DFT results

When ZnSn5O6 (P4mm) is calculated with PBE+D3(BJ), the volume is 17 Å³ per atom. We ran GGA-PBEsol on TaNbGe2Si2 (Cm) and found that its volume is 15 Å³ per atom.